Formula  Symmetry  Functional  Heat of formation [eV/atom]
Bi1 K1 O6 Ru2  Imm2, #44  r²SCAN  -1.3